Simulation summary

Formula, Space group, Theory, Remark, Result
Pb₂PtI₆, #14, r2SCAN+rVV10, -, density 6.55 g/cm³; energy above competing phases 66 meV/atom; cohesive energy 2.82 eV/atom
Li4Ag2Ga, Cmmm, r2SCAN+rVV10, -, formation energy -0.2 eV/atom
CoMn₃O₄, #6, r2SCAN+U, the magnetic order is undecided, net magnetic moment 0.2 μB/atom
FeThI₅Br, #9, r2SCAN+U, -, formation energy -1.1 eV/atom